- Ag$_{2}$Sr$_{4}$N (I4/mmm): DFT-r2SCAN bare conduction-electron plasma energy E$_{p}$ 2.73 eV, lowest of the three principal unscreened plasma energies 2.50 eV, energy of the lowest plasmon mode 2.35 eV, width of the transparency window above the plasmon 0.00 eV, total solar absorptance of an opaque surface 53 %, visible transmittance T$_{vis}$ at a film thickness of 10 nm 56 %
- Heusler AlTiPd$_{2}$ (Fm$\bar{3}$m): DFT-r2SCAN bare conduction-electron plasma energy E$_{p}$ 4.18 eV, energy of the lowest plasmon mode 13.04 eV, total solar absorptance of an opaque surface 46 %, visible transmittance T$_{vis}$ at a film thickness of 10 nm 28 %, mean imaginary dielectric constant ε₂ due to interband transitions at wavelengths of 800 to 2500 nm 31
- CrZnAl2 (P4/mmm): DFT-r2SCAN bare conduction-electron plasma energy E$_{p}$ 5.99 eV, lowest of the three principal unscreened plasma energies 5.79 eV, energy of the lowest plasmon mode 16.05 eV, total solar absorptance of an opaque surface 41 %, visible transmittance T$_{vis}$ at a film thickness of 10 nm 21 %, width of the photon-energy range with hyperbolic dispersion 0.00 eV
- NiAl14 (P42/mnm): DFT-r2SCAN bare conduction-electron plasma energy E$_{p}$ 6.18 eV, lowest of the three principal unscreened plasma energies 6.08 eV, energy of the lowest plasmon mode 16.31 eV, −Re(ε)/Im(ε) at a wavelength of 633 nm 1.8, total solar absorptance of an opaque surface 12 %, visible transmittance T$_{vis}$ at a film thickness of 10 nm 9 %